formula	space group	case	functional	remark	result	measured
SrPtIr₂O₆	C2/m	-	DFT (r2SCAN)	-	volume 14.3 Å³ per atom	-
PbSnS₂	R-3m	-	hybrid DFT (HSE06)	-	calculated least direct gap 0.24 eV	-
ZrReBe	Pnma	wavelength: 450, thickness: 10	DFT-PBEsol	-	least plasma energy over polarisations 2.32 eV; reflectance at 450 nm 58 %; plasmonic quality −ε1/ε2 at 450 nm 0.18; lightness L* 82; redness a* -1; yellowness b* 3	-
TlSnPTe	Cmc2₁	-	r2SCAN+rVV10	-	magnetic moment 0.00 μB per atom	-
TbHo₂BiO₃	C2/m	temperature: 300	DFT (r2SCAN)	-	lattice thermal conductivity in its best direction at 300 K by the Boltzmann equation in r2SCAN 2.74 W/(m K); mean lattice thermal conductivity with one isotope of each element at 300 K by the Boltzmann equation in r2SCAN 2.04 W/(m K); share of the heat-carrying phonons' scattering that is by four-phonon collisions at 300 K by the Boltzmann equation in r2SCAN 18 %; free path beyond which half of the heat is carried at 300 K by the Boltzmann equation in r2SCAN 22.5 nm; lattice thermal conductivity along a at 300 K by the Boltzmann equation in r2SCAN 1.88 W/(m K); lattice thermal conductivity along b at 300 K by the Boltzmann equation in r2SCAN 2.74 W/(m K)	-
PbHgS₂	C2	-	HSE06+D3	-	volume 23.8 Å³ per atom	-
ZrPtP	P6₃/mmc	-	DFT-PBEsol	-	volume 16.7 Å³ per atom	-
BaTbFe₂O₅	Pmma	-	DFT (r2SCAN)	4f moments left out	magnetic moment 0.00 μB per atom	-
ferruccite (NaBF4)	Cmcm	-	DFT (r2SCAN)	-	static dielectric constant 4.1	-
GaS	C2/m	-	r2SCAN+rVV10	-	density 3.79 g/cm³; energy above competing phases 125 meV/atom; cohesive energy 3.70 eV/atom	GaS (hexagonal (lamellar), P63/mmc): density 3.86 g/cm³
orthorhombic RuB₂	-	-	DFT (r2SCAN)	-	magnetic moment 0.00 μB per atom	-
Cs₂BiF₅	P4/mmm	-	the Bethe-Salpeter equation (on r2SCAN's bands)	-	binding energy of the lowest singlet exciton by the Bethe-Salpeter equation 1.726 eV; height of the first bright exciton above the lowest singlet 0.000 meV; total oscillator strength of the first bright exciton 1.46 per nm³; best-polarised oscillator strength of the first bright exciton 4.4 per nm³; height of the lowest singlet exciton above the lowest triplet 448.1 meV	-
RaBaS2	R-3m	-	hybrid DFT (HSE06)	-	calculated least direct gap 3.28 eV; density 5.16 g/cm³; energy above competing phases 3 meV/atom	-
Na₄CuAuSb₂	C2/m	-	DFT (r2SCAN)	-	electronic permittivity by r2SCAN 11.81	-
Cs3Sn2I2Cl5	I4/mmm	-	r2SCAN+rVV10	-	density 3.90 g/cm³; cohesive energy 3.20 eV/atom	-
LiHgTa2O6	R-3	-	r2SCAN+rVV10	-	formation energy -2.58 eV per atom	-